First-principles data

| formula | system | method | remark | core-level O 1s binding energy (from the vacuum level of the adsorbate-free surface, calibrated to one measured line) [eV] | core-level O 1s binding-energy shift (relative to the substrate's own line) [eV] | initial-state part of the O 1s shift (relative to the substrate's own line) [eV] | final-state (screening) part of the O 1s shift (relative to the substrate's own line) [eV] |
|---|---|---|---|---|---|---|---|
| clean (-111)-oriented monoclinic HfO2 surface | surface O atom (bonded to 2 Hf, and to Si of the adsorbate; 0.1 Å above the adsorbate-free surface's top heavy atom) beside intact adsorbed Si2Cl6, surface coverage 0.76 nm⁻² | r²SCAN ΔSCF on r²SCAN+rVV10 geometries | its lab check passed, but had no case like this; at best metastable, as a reacted form is lower | 536.26 | 0.78 | 0.26 | 0.52 |